DFT results

BiLuO6Ra2 in Fm-3m; HSE; computed band gap: 3.14 eV
Bi2Ca2O2Pb3 in P-4m2; HSE; average volume per atom: 26.2 Å³ per atom
KTaF6 in Fm-3m; HSE; average volume per atom: 23.9 Å³ per atom
CN2Ta5V in P3m1; r²SCAN; ΔE_f: -0.85 eV/atom
CaIn2PbI6 in R3; LDA; average electron effective mass: 0.77 m_e
BaPd2Sn in R-3m, on the lattice of BaRh2Sn; r²SCAN; electronic density of states near the Fermi level (within about 0.2 eV): 0.574 states/eV per atom; mean carrier speed at the Fermi energy: 6.204 10⁵ m/s
HfNbF6 in Fm-3m; vdW-DF3-opt2 (remark: doubtful: a missing or small moment may come from starting with too little spin, or none); lowest optical phonon frequency at Γ (imaginary shown as negative): 63.36 cm-1
Ga3AlAsP3 in Pmm2; PET-MAD-S 1.6 (machine-learned potential); ΔE_f: -0.54 eV/atom
NbY4Zn6Zr in C2/m; r²SCAN; lowest optical phonon frequency at Γ (imaginary shown as negative): 56.91 cm-1
full-Heusler TaFe2Al in Fm-3m, at 8 GPa; r²SCAN (remark: without LO-TO splitting); highest Γ-point phonon frequency: 367 cm-1
O8SbV2Y in I-4m2; GGA-PBEsol; average electron effective mass: 1.44 m_e
AlGaN2 in R3m, -1% (0001) biaxial strain; PET-OMat-S (machine-learned potential); E_strain: 3.163 meV per atom; mean in-plane stress σ_∥ (positive = tensile): -4.594 GPa
AgCd2GaS3Se in Cm; GGA-PBEsol; speed of sound (longitudinal, polycrystalline): 4.161 km/s; isotropic aggregate V_S: 1.924 km/s; elastic-constant Debye temperature T_D: 224.9 K
CdCuGa2La in I-4m2; GGA-PBEsol; electronic density of states near the Fermi level (within about 0.2 eV): 0.394 states/eV per atom; shear modulus (VRH average): 44.02 GPa; modulus of elasticity (Hill average): 112.4 GPa; single-crystal elastic constant C11: 140.2 GPa; single-crystal elastic constant C12: 44.28 GPa; single-crystal elastic constant C13: 65.03 GPa
B3W2 in Imm2; LDA (remark: doubtful: it includes the strain energy of another functional's geometry); ΔE_f: -0.34 eV/atom
Rb2GaScO4 in P2/m; MACE-MPA-0 (machine-learned potential) (remark: without LO-TO splitting); highest Γ-point phonon frequency: 511 cm-1
Ge3O8Si in P-4, -1.2% (001) biaxial strain; GGA-PBEsol; average volume per atom: 15.5 Å³ per atom
GeZn2Zr in P4/mmm; r²SCAN; ΔE_f: -0.41 eV/atom
YScAuAg in F-43m; PET-OMat-S (machine-learned potential); shear modulus (VRH average): 15.16 GPa; modulus of elasticity (Hill average): 42.72 GPa; single-crystal elastic constant C11: 89.87 GPa; single-crystal elastic constant C12: 71.95 GPa; single-crystal elastic constant C44: 21.57 GPa; Poisson's ratio (Voigt–Reuss–Hill average): 0.409
RuCu2 in I4/mmm; GGA-PBEsol; bulk resistivity at room temperature: 15.8 μΩ cm
PPbSr in P4/nmm; GGA-PBEsol; incompressibility: 42 GPa
NbW3 in Immm, at 6 GPa; r²SCAN; lowest optical phonon frequency at Γ (imaginary shown as negative): 158.5 cm-1
GaSbTeZn in R3m; GGA-PBEsol; incompressibility: 50 GPa
Sn3Pb2Si3 in P3m1, -0.5% biaxial strain in the (10-10) plane; PET-MAD-S 1.6+D3(BJ) (machine-learned potential) (remark: without LO-TO splitting); highest Γ-point phonon frequency: 336 cm-1